Calculated properties

r2SCAN+U predicts that Ti2VO5(OH) (space group P21/c) has an electron effective mass of 6.40 m0. DFT (r2SCAN) predicts that Ag2AsOF5 (space group #44) has an electron effective mass of 0.55 m0. DFT (r2SCAN) predicts that Sr5B3O9Br (space group #20) has an electron effective mass of 0.53 m0. r2SCAN+rVV10 gives RbSrTaS4 (space group P21/m) an electron effective mass of 1.30 m0. r2SCAN+rVV10 predicts that TlNaCsSb (space group #160) has an electron effective mass of 0.40 m0. r2SCAN+rVV10 predicts that CaCm2Te4 (space group #10) has an electron effective mass of 0.45 m0. r2SCAN+rVV10 predicts that FrAg2AuS2 (space group C2/m) has an electron effective mass of 0.47 m0. r2SCAN+rVV10 predicts that C12H12CoO6 (space group #14) has an electron effective mass of 3.80 m0. r2SCAN+rVV10 predicts that PuYNaBr6 (space group #163) has an electron effective mass of 1.20 m0. r2SCAN+rVV10 predicts that ZnCuRbSe2 (space group #67) has an electron effective mass of 0.30 m0. DFT (r2SCAN) gives K4Ti2PO4F9 (space group #14) an electron effective mass of 40.00 m0. r2SCAN+rVV10 predicts that AuK2Cl4 (space group #123) has an electron effective mass of 7.30 m0.